Task: estimate the DFT (r2SCAN) result for a neutral vacancy on the indium sublattice (V_In) (site 4 of 6) in In6GaSb7 (P1) (28-atom host supercell, chemical potentials taken from the elemental phases).
Answer: defect formation energy 2.75 eV

Task: estimate the rVV10 result for a phosphorus dopant on a selenium site (P_Se) (site 3 of 4) in TaMo3Se8 (Pmm2) (substitution level 1/16) (remark: doubtful: the cells may differ in a second way, such as a distortion that only some of them made, so their differences needn't come from the stated change).
Answer: density of states N(E) averaged over approximately EF ± 0.4 eV 0.464 states/eV per atom

Q: What does hybrid DFT (HSE06) give for a (100)-oriented film of Zr2AlSi2 (slab thickness of about 8 Å, surface indexed in the ordered cell)?
A: The calculated electronic band gap is 0.00 eV.

Q: What does DFT-PBEsol give for a carbon dopant on a nitrogen site (C_N) (site 6 of 7) in Hf2Ti2Cr3N7 (R3m) (14.3% C-doped)?
A: The density of states N(E) averaged over approximately EF ± 0.4 eV is 0.344 states/eV per atom, the spin polarization near EF is -6.07 %, the net spin magnetization integrated over the cell is 5.993 μB and the maximum site-projected spin moment is 1.984 μB.

Task: estimate the BEEF-vdW result for scheelite-type SrMoO4 (I4_1/a).
Answer: calculated maximum gap around the Fermi energy 3.932 eV and calculated highest occupied to lowest unoccupied eigenvalue gap 3.932 eV

Q: What does DFT (r2SCAN) give for the (110) surface of CaLaNiCu (Amm2) (7.1 Å film)?
A: The electron work function is 2.99 eV.

Task: estimate the r2SCAN+rVV10 result for Sn4Ge4Se7S (P1).
Answer: average volume per atom 25.2 A^3/atom

Q: What does DFT-PBEsol give for the Hf2Mn3Fe (10-10) surface (P6_3/mmc) (4.2-Å-thick slab)?
A: The γ_surf is 2.79 J/m².

Q: What does HSE06@PBE give for the (100) surface of BZrN2Cl (I-4m2) (7.8 Å film)?
A: The ionisation energy is 7.21 eV.

Q: What does hybrid DFT (HSE06) give for Li4Si2SeS5 (Cm)?
A: The calculated electronic band gap is 3.95 eV.

Q: What does r2SCAN+D3(BJ) give for an iodine dopant on a selenium site (I_Se) (site 1 of 2) in TaSe2 (Cm) (substitution level 1/24)?
A: The lattice constant a is 5.991 Å, the lattice parameter b is 3.456 Å, the cell length c is 6.796 Å, the average distance from the impurity site to the 3 nearest atoms is 2.861 Å and the relative change in mean atomic volume is 1.542 %.

Task: estimate the DFT (r2SCAN) result for the (110) surface of HgZn2S3 (P21) (7.6 Å film).
Answer: ionisation energy 6.26 eV

Task: estimate the hybrid DFT (HSE06) result for N substituting for C in LuB2C (Pbam) (1 in 8).
Answer: density of states N(E) averaged over approximately EF ± 0.4 eV 0.158 states/eV per atom

Q: What does DFT-PBEsol give for Gd substituting for Ba in NiAs-type BaO (P63/mmc) (1 in 18) (remark: doubtful)?
A: The substitutional energy is -0.66 eV.

Q: What does DFT (r2SCAN) give for the CrAg8 (001) surface (I4/mmm) (4.1-Å-thick slab)?
A: The γ_surf is 1.07 J/m².

Q: What does DFT (r2SCAN) give for the BaIrRhSi2 (100) surface (I-4m2) (4.1-Å-thick slab)?
A: The calculated electronic band gap is 0.00 eV.

Task: estimate the optB88-vdW result for Pt2Sn3 (P6_3/mmc).
Answer: density of states N(E) averaged over approximately EF ± 0.4 eV 0.340 states/eV per atom

Task: estimate the DFT-PBEsol result for Zn substituting for Ca in CaGeO3 perovskite (Pnma) (1 in 8).
Answer: lattice constant a 5.274 Å, lattice parameter b 7.460 Å, cell length c 5.228 Å, average distance from the impurity site to the 8 nearest atoms 2.432 Å and relative change in mean atomic volume -1.086 %

Q: What does DFT-PBEsol give for ordered Sn1.5Ge1.5N4 (Imm2)?
A: The average volume per atom is 11.6 A^3/atom.

Task: estimate the HISS result for the ordered PbS0.6Te0.4 (010) surface (R-3m) (4.3-Å-thick slab).
Answer: E_vac − E_CBM 3.09 eV

Task: estimate the hybrid DFT (HSE06) result for Ba substituting for Rb in RbTlS (R3m) (1 in 12).
Answer: calculated maximum gap around the Fermi energy 1.423 eV, calculated highest occupied to lowest unoccupied eigenvalue gap 0.596 eV, net spin magnetization integrated over the cell 1 μB and maximum site-projected spin moment 0.073 μB

Q: What does MACE-MPA-0 (machine-learned potential) give for the (110) surface of VCrMnGe (F-43m) (4.1 Å film)?
A: The γ_surf is 1.88 J/m².

Task: estimate the DFT-PBEsol result for the CdGePAs (010) surface (Cc) (8.2-Å-thick slab).
Answer: E_vac − E_CBM 4.46 eV

Q: What does DFT-PBEsol give for VFe2PdPt5 (Fmm2) (remark: doubtful)?
A: The magnetic moment is 0.60 μ_B/atom.

Q: What does hybrid DFT (HSE06) give for Sr2GeO4 (I4/mmm)?
A: The calculated electronic band gap is 4.63 eV.

Q: What does vdW-DF2 give for Al substituting for Si (next to 3 Co, 5 Hf and 1 Si) in Hf3CoSi3 (C2/m) (1 in 18)?
A: The density of states N(E) averaged over approximately EF ± 0.4 eV is 0.522 states/eV per atom.

Q: What does DFT-PBEsol give for a (001)-oriented film of ZrPdIn2 (slab thickness of about 10 Å, surface indexed in the ordered cell)?
A: The electron work function is 4.13 eV.

Task: estimate the DFT (r2SCAN) result for Pb substituting for Mg (site 2 of 3) in CaMg5Pt6 (Cmmm) (1 in 15).
Answer: substitutional energy 1.51 eV

Task: estimate the DFT-PBEsol result for Pt8In (I4/mmm).
Answer: enthalpy of formation -0.16 eV per atom

Q: What does DFT (r2SCAN) give for a neutral hafnium antisite on the gold site (Hf_Au) in HfPd2Au (P4/mmm) (32-atom host supercell, chemical potentials taken from the elemental phases)?
A: The defect formation energy is 0.69 eV.

Task: estimate the mBJ result for a neutral vacancy on the titanium sublattice (V_Ti) (site 1 of 2) in SrCaTi2N4 (P4mm) (32-atom supercell) (remark: doubtful).
Answer: net spin magnetization integrated over the cell 4 μB

Q: What does r2SCAN+rVV10 give for a neutral Se vacancy (site 3 of 6) in W2Se3Te (P3m1) (36-atom cell)?
A: The mean radial displacement of the defect's first coordination shell (positive outward) is -0.068 Å and the maximum displacement of a host atom from its unrelaxed position is 0.071 Å.